DFT results

crystal; case; method; remark; result
wurtzite Al0.67Sc0.33N with Ga on 8.33% of the cation sites; (0001) film at 0% biaxial strain, one quasi-random Al28Sc16Ga4N48 cell; r2SCAN+rVV10; -; "crystal volume per cation-sublattice site 23.19 Å^3; lattice constant ratio (c/a) 1.537; average internal cell parameter u, in units of c 0.3938; mean in-plane stress (tensile positive) 0.0 GPa"
polar orthorhombic (Pca21) ZrO2 with La on 6.25% of the cation sites and compensating vacancies on 1.56% of the O sites; stress-free, one quasi-random Zr30La2O63 cell; r2SCAN+rVV10; -; "crystal volume per cation-sublattice site 34.57 Å^3; mean displacement of the anions along the polar axis from the cubic fluorite positions 0.275 Å"
AlN in the wurtzite structure; (0001) film at 0% biaxial strain, uniform polarization reversal through the layered hexagonal structure; r2SCAN+rVV10; -; "volume per cation site at the transition state 18.31 Å^3; axial ratio c/a at the transition state 1.414; calculated VBM–CBM gap (at the transition state) 4.33 eV"
wurtzite AlN with 8.33% Ca and 8.33% Si on the cation sublattice; (0001) film at +2% biaxial strain, one quasi-random Al40Ca4Si4N48 cell, lowest unconstrained path found for polarization reversal in 48 formula units; r2SCAN+rVV10; -; "volume per cation site at the transition state 22.23 Å^3; axial ratio c/a at the transition state 1.561; calculated VBM–CBM gap (at the transition state) 3.26 eV"
wurtzite AlN with 25% Zn and 25% Ge on the cation sublattice; stress-free, one quasi-random Al24Zn12Ge12N48 cell; r2SCAN+rVV10; -; "crystal volume per cation-sublattice site 21.79 Å^3; lattice constant ratio (c/a) 1.621; average internal cell parameter u, in units of c 0.3774"
antipolar orthorhombic Pbca Hf0.5Zr0.5O2 with a calcium cation fraction of 3.12% and a compensating oxygen-vacancy concentration of 1.56% of O sites; clamped to the polar phase's (001) plane at +3% biaxial strain, in its own lowest orientation, one quasi-random Zr16Hf15CaO63 cell; r2SCAN+rVV10; -; "crystal volume per cation-sublattice site 34.48 Å^3; mean in-plane stress (tensile positive) 9.9 GPa"
orthorhombic Pca2₁ HfO2; (111) film at -3% biaxial strain, uniform polarization reversal with the polar and spacer layers swapping roles; r2SCAN+rVV10; -; "volume per cation site at the transition state 32.91 Å^3; calculated VBM–CBM gap (at the transition state) 5.18 eV"
wurtzite GaN; stress-free; r2SCAN+rVV10; -; "crystal volume per cation-sublattice site 22.61 Å^3; lattice constant ratio (c/a) 1.629; average internal cell parameter u, in units of c 0.3767"
tetragonal (P42/nmc) ZrO2 with Gd on 12.5% of the cation sites and compensating vacancies on 3.12% of the O sites; clamped to the polar phase's (001) plane at 0% biaxial strain, in its own lowest orientation, one quasi-random Zr28Gd4O62 cell; r2SCAN+rVV10; the tetragonal cell is distorted, and is tetragonal only on average; "crystal volume per cation-sublattice site 34.71 Å^3; mean in-plane stress (tensile positive) 2.2 GPa"
zinc blende AlN with Hf on 18.8% of the cation sites and compensating vacancies on 6.25% of the cation sites; stress-free, one quasi-random Al36Hf9N48 cell; r2SCAN+rVV10; -; crystal volume per cation-sublattice site 22.12 Å^3
polar orthorhombic Hf0.5Zr0.5O2 (space group 29) with cation-site Ga at 6.25% and compensating O vacancies on 1.56% of the O sublattice; clamped to the polar phase's (001) plane at -3% biaxial strain, in its own lowest orientation, one quasi-random Hf15Zr15Ga2O63 cell; r2SCAN+rVV10; -; "crystal volume per cation-sublattice site 32.87 Å^3; mean in-plane stress (tensile positive) -5.0 GPa"
orthorhombic Pca2₁ ZrO2; (111) film at +3% biaxial strain; r2SCAN+rVV10; -; "crystal volume per cation-sublattice site 35.05 Å^3; mean displacement of the anions along the polar axis from the cubic fluorite positions 0.239 Å; mean in-plane stress (tensile positive) 8.2 GPa"
nonpolar Pbcn phase of HfO2 with 3.12% cation-site Gd and 1.56% anion-site F substitution; stress-free, one quasi-random Hf31GdO63F cell; r2SCAN+rVV10; -; crystal volume per cation-sublattice site 36.65 Å^3
non-polar orthorhombic (Pbcn) HfO2 with Mg on 3.12% of the cation sites and compensating vacancies on 1.56% of the O sites; clamped to the polar phase's (001) plane at -3% biaxial strain, in its own lowest orientation, one quasi-random Hf31MgO63 cell; r2SCAN+rVV10; -; "crystal volume per cation-sublattice site 35.65 Å^3; mean in-plane stress (tensile positive) -6.5 GPa"
polar orthorhombic (Pca21) HfO2 with Pb on 3.12% of the cation sites and compensating vacancies on 1.56% of the O sites; stress-free, one quasi-random Hf31PbO63 cell, uniform polarization reversal through the tetragonal structure; r2SCAN+rVV10; the tetragonal structure is no minimum here, so the path may pass by others; "volume per cation site at the transition state 33.39 Å^3; calculated VBM–CBM gap (at the transition state) 3.45 eV"
wurtzite AlN with 12.5% Zn and 12.5% Ge on the cation sublattice; stress-free, one quasi-random Al36Zn6Ge6N48 cell; r2SCAN+rVV10; -; "crystal volume per cation-sublattice site 21.28 Å^3; lattice constant ratio (c/a) 1.613; average internal cell parameter u, in units of c 0.3798"
t-phase Hf0.5Zr0.5O2 (P42/nmc) with 6.25% Er (cation-site basis) and 1.56% compensating O vacancies (O-site basis); clamped to the polar phase's (001) plane at 0% biaxial strain, in its own lowest orientation, one quasi-random Hf15Zr15Er2O63 cell; r2SCAN+rVV10; the tetragonal cell is distorted, and is tetragonal only on average; "crystal volume per cation-sublattice site 33.84 Å^3; mean in-plane stress (tensile positive) 1.3 GPa"
Ce-doped polar orthorhombic Hf0.25Zr0.75O2 (Pca2₁) with Ce on 3.12% of cation sites; stress-free, one quasi-random Zr24Hf7CeO64 cell; r2SCAN+rVV10; -; "crystal volume per cation-sublattice site 33.95 Å^3; mean displacement of the anions along the polar axis from the cubic fluorite positions 0.284 Å"
wurtzite AlN with 8.33% Ga and 8.33% La on the cation sublattice; stress-free, one quasi-random Al40Ga4La4N48 cell; r2SCAN+rVV10; -; "crystal volume per cation-sublattice site 22.34 Å^3; lattice constant ratio (c/a) 1.604; average internal cell parameter u, in units of c 0.3817"
tetragonal (P42/nmc) Hf0.5Zr0.5O2 with Ce on 6.25% of the cation sites; stress-free, one quasi-random Hf15Zr15Ce2O64 cell; r2SCAN+rVV10; -; crystal volume per cation-sublattice site 33.68 Å^3
wurtzite Al0.67Sc0.33N with Ga on 16.7% of the cation sites; (0001) film at +1% biaxial strain, one quasi-random Al24Sc16Ga8N48 cell; r2SCAN+rVV10; -; "crystal volume per cation-sublattice site 23.54 Å^3; lattice constant ratio (c/a) 1.510; average internal cell parameter u, in units of c 0.3982; mean in-plane stress (tensile positive) 2.8 GPa"
wurtzite-type Al0.75Sc0.25N containing Hf at 12.5% of cation sites and charge-balancing cation vacancies at 4.17% of cation sites; stress-free, one quasi-random Al28Sc12Hf6N48 cell, uniform polarization reversal through the layered hexagonal structure; r2SCAN+rVV10; -; "volume per cation site at the transition state 22.59 Å^3; axial ratio c/a at the transition state 1.292; calculated VBM–CBM gap (at the transition state) 2.31 eV"
wurtzite GaN doped with 16.7% B on the cation sites; (0001) film at -1% biaxial strain, one quasi-random Ga40B8N48 cell; r2SCAN+rVV10; -; "crystal volume per cation-sublattice site 20.26 Å^3; lattice constant ratio (c/a) 1.666; average internal cell parameter u, in units of c 0.3764; mean in-plane stress (tensile positive) -5.2 GPa"
wurtzite ZnO doped with 16.7% Be on the cation sites; stress-free, one quasi-random Zn40Be8O48 cell, lowest unconstrained path found for polarization reversal in 48 formula units; r2SCAN+rVV10; -; "volume per cation site at the transition state 21.90 Å^3; axial ratio c/a at the transition state 1.624; calculated VBM–CBM gap (at the transition state) 1.75 eV"
wurtzite Al0.75Sc0.25N doped with 8.33% B on the cation sites; (0001) film at -2% biaxial strain, one quasi-random Al32Sc12B4N48 cell; r2SCAN+rVV10; -; "crystal volume per cation-sublattice site 21.59 Å^3; lattice constant ratio (c/a) 1.608; average internal cell parameter u, in units of c 0.3772; mean in-plane stress (tensile positive) -6.9 GPa"
antipolar orthorhombic Hf0.5Zr0.5O2 (space group Pbca) in which lanthanum and silicon substitute for 12.5% and 6.25% of the cations, respectively, and 3.12% of the oxygen sites are left empty to compensate; stress-free, one quasi-random Hf13Zr13La4Si2O62 cell; r2SCAN+rVV10; -; crystal volume per cation-sublattice site 34.55 Å^3
HfO2:Sr (6.25 cat%) in the monoclinic P21/c phase with compensating V_O on 3.12% of sites; clamped to the polar phase's (111) plane at +2% biaxial strain, in its own lowest orientation, one quasi-random Hf30Sr2O62 cell; r2SCAN+rVV10; -; "crystal volume per cation-sublattice site 33.91 Å^3; mean in-plane stress (tensile positive) -2.5 GPa"
Ge-doped polar orthorhombic Hf0.5Zr0.5O2 (Pca2₁) with Ge on 6.25% of cation sites; (001) film at +1% biaxial strain, one quasi-random Hf15Zr15Ge2O64 cell, uniform polarization reversal with the polar and spacer layers swapping roles; r2SCAN+rVV10; -; "volume per cation site at the transition state 34.19 Å^3; calculated VBM–CBM gap (at the transition state) 4.50 eV"
polar orthorhombic (Pca21) ZrO2 with Y on 6.25% of the cation sites and compensating vacancies on 1.56% of the O sites; clamped to the polar phase's (001) plane at -3% biaxial strain, in its own lowest orientation, one quasi-random Zr30Y2O63 cell; r2SCAN+rVV10; -; "crystal volume per cation-sublattice site 33.69 Å^3; mean in-plane stress (tensile positive) -5.1 GPa"
Ga,Nb-codoped polar orthorhombic HfO2 (Pca2₁) with 12.5% Ga and 12.5% Nb on the cation sites; stress-free, one quasi-random Hf24Ga4Nb4O64 cell, uniform polarization reversal through the tetragonal structure; r2SCAN+rVV10; the tetragonal structure is distorted; "volume per cation site at the transition state 33.02 Å^3; calculated VBM–CBM gap (at the transition state) 3.55 eV"
polar orthorhombic HfO2 (space group 29) with cation-site Gd at 12.5% and compensating O vacancies on 3.12% of the O sublattice; stress-free, one quasi-random Hf28Gd4O62 cell, uniform polarization reversal with oxygen crossing the cation planes, through Pbcm; r2SCAN+rVV10; 4f levels left out; "volume per cation site at the transition state 33.52 Å^3; calculated VBM–CBM gap (at the transition state) 3.77 eV"
zinc blende AlN with Sb on 16.7% of the cation sites; stress-free, one quasi-random Al40Sb8N48 cell; r2SCAN+rVV10; -; crystal volume per cation-sublattice site 22.66 Å^3